Computed values

When the point defect Si<sub>N</sub> in beta-silicon nitride (charge +2, spin 1/2, on the N site with 3 Si at a mean 1.73 Å, about C1 symmetry, nucleus: Si with 4 N at 1.71 to 1.87 Å, 2.91 Å from the atom with the most spin) is calculated with PBEsol on HSE06 geometries, the integrated spin magnetization in the atom's Voronoi volume is 0.007 electrons.
When the point defect Ti<sub>i</sub> in 4H-silicon carbide (4H polytype, charge 0, spin 1, about Cs symmetry, nucleus: Ti with 6 C at 2.13 to 2.36 Å and 6 Si at 2.20 to 2.46 Å, part of the defect and with the most spin) is calculated with r2SCAN on HSE06 geometries (remark: the ground state is unsure), the integrated spin magnetization in the atom's Voronoi volume is 0.973 electrons.
When the point defect Ru<sub>Hf</sub> in monoclinic hafnia (charge 0, spin 1, about C1 symmetry, nucleus: Hf with 7 O at 2.04 to 2.22 Å, 3.16 Å from the atom with the most spin) is calculated with DFT-HSE06, the integrated spin magnetization in the atom's Voronoi volume is 0.001 electrons.
We ran r2SCAN on HSE06 geometries on the point defect Cu<sub>i</sub> in zinc-blende Si<sub>0.5</sub>Ge<sub>0.5</sub> (an ordered alloy, charge 0, spin 1/2, about Td symmetry, nucleus: Ge with 4 Si at 2.40 to 2.41 Å, 4.86 Å from the atom with the most spin, mean of 4 alike) (remark: probably depends on the cell's size) and found that its integrated spin magnetization in the atom's Voronoi volume is 0.024 electrons.
When the point defect Si<sub>Sn</sub> in tetragonal rutile stannic oxide (charge +1, spin 1/2, about C2v symmetry, nucleus: Sn with 6 O at 2.05 to 2.14 Å, 4.13 Å from the atom with the most spin, mean of 4 alike) is calculated with r2SCAN on HSE06 geometries, the integrated spin magnetization in the atom's Voronoi volume is -0.001 electrons.
When the Ga<sub>Si</sub>-Ga<sub>Si</sub> associate in diamond cubic silicon (charge -1, spin 1/2, about D3d symmetry, nucleus: Si with 4 Si at 2.35 to 2.36 Å, 3.75 Å from the atom with the most spin, mean of 6 alike) is calculated with r2SCAN on HSE06 geometries, the integrated spin magnetization in the atom's Voronoi volume is 0.030 electrons.
We ran PBEsol on HSE06 geometries on the point defect Nb<sub>Si</sub> in alpha-quartz silicon dioxide (space group P3<sub>2</sub>21) (charge -1, spin 1, about C2 symmetry, nucleus: Nb with 4 O at 1.97 to 2.02 Å, part of the defect and with the most spin) and found that its integrated spin magnetization in the atom's Voronoi volume is 1.435 electrons.
We ran DD-PBE0 on HSE06 geometries on Cu on Si's site in Si2N2O (space group Cmc21) (charge +1, spin 2, about C1 symmetry, nucleus: Si with 1 O at 1.61 Å and 3 N at 1.70 to 1.76 Å, 3.0 Å from the atom with the most spin) and found that its integrated spin magnetization in the atom's Voronoi volume is 0.000 electrons.
We ran r2SCAN on HSE06 geometries on the O<sub>i</sub>-O<sub>i</sub> associate in β-gallium(III) oxide (space group C2/m) (charge -1, spin 1/2, about Ci symmetry, nucleus: O with 1 O at 1.30 Å and 1 Ga at 1.97 Å, part of the defect and with the most spin, mean of 2 alike) (remark: this charge is never the stable one) and found that its integrated spin magnetization in the atom's Voronoi volume is 0.428 electrons.
We ran r2SCAN on HSE06 geometries on the point defect N<sub>Ge</sub> in diamond-cubic germanium (at the measured lattice, charge 0, spin 1/2, about C3v symmetry, nucleus: Ge with 4 Ge at 2.45 to 2.46 Å, 8.26 Å from the atom with the most spin, mean of 6 alike) (remark: probably depends on the cell's size; sensitive to the k-mesh) and found that its integrated spin magnetization in the atom's Voronoi volume is 0.006 electrons.
When the point defect V<sub>Ga</sub> in zinc-blende gallium(III) phosphide (charge 0, spin 3/2, about Td symmetry, nucleus: Ga with 4 P at 2.36 Å, 7.16 Å from the atom with the most spin, mean of 4 alike) is calculated with DD-PBE0 on HSE06 geometries, the integrated spin magnetization in the atom's Voronoi volume is 0.000 electrons.
When the V<sub>O</sub>-H<sub>i</sub> associate in ordered Hf<sub>0.5</sub>Zr<sub>0.5</sub>O<sub>2</sub> (space group Pc) (polar orthorhombic phase, Hf and Zr in alternate (001) planes, charge -2, spin 1/2, on the O site with 1 Hf and 2 Zr at a mean 2.11 Å, about C1 symmetry, nucleus: Hf with 7 O at 2.05 to 2.24 Å, 3.55 Å from the atom with the most spin) is calculated with DD-PBE0 on HSE06 geometries, the integrated spin magnetization in the atom's Voronoi volume is 0.003 electrons.